Calculations on the (010) surface of VHf2NbC4 in C2/m (6.3 Å film) with HSE06 yield a vacuum work function of 3.5 eV.
With N12, we obtain for the (001) face of monoclinic TaW2 in C2/m (18.2-Å-thick slab) a vacuum work function of 3.5 eV.